| Compound | Symmetry | System | Functional | Remark | Surface energy [J/m2] |
|---|---|---|---|---|---|
| Rb3TaO3(O2) | P2_1/c, No. 14 | (1 0 0) surface | r2SCAN | - | 0.2 |
| Na3TaNb2O6 | P-6m2 | (0001) surface | r2SCAN | - | 1.1 |
| PrRe2Al2C | P4/mmm | (001) surface | r2SCAN | - | 1.5 |
| TiOsP (10-11) | P-62m, No. 189 | - | r2SCAN+rVV10 | - | 2.3 |
| Lu5In5Te8Se2 (0001) | R-3m, No. 166 | - | r2SCAN | - | 0.1 |
| silicon(IV) selenide (1 1 0) | I-42d, No. 122 | - | r2SCAN+rVV10 | - | 0.7 |
| BeSiS3 (1 0 1) | P-42m, No. 111 | - | r2SCAN | - | 0.3 |
| CuZn2Au3Si2Te8 (1 1 0) | P-4, No. 81 | - | r2SCAN | may be polar | 0.3 |